DFT results

Formula	Symmetry	Case	Theory	Remark	Result
HfO2	Pca21	Mg on Hf's site, net spin 1 μB at charge +1 and 0 μB at charge 0, in a metastable form at charge 0	HISS	the same atoms are lower as another defect; such values missed their lab check	emission linewidth at 0 K for electron capture by the +1 charge state 0.59 eV
4H-SiC:Ti (P63mc, [Ti] = 3.0×10²¹ cm⁻³, 6.25% of Si sites)	-	r2SCAN cell dimensions of the dopant-free crystal, periodic neutral dopants, k site 4-fold coordinated by C, local point group 3m, spin-orbit effects excluded	TASK on r²SCAN geometries	not checked against measurements; another form is close in energy, and other methods may prefer it	host-core-aligned shift of the valence band maximum (VBM) with doping -0.144 eV; unfolded weight at the valence band edge E_v 86 %; Ti contribution to the valence band maximum 0.9 %; CBM shift upon doping, with host-core alignment -0.071 eV; CBM spectral weight 77 %; proportion of the CBM wavefunction residing on Ti 29 %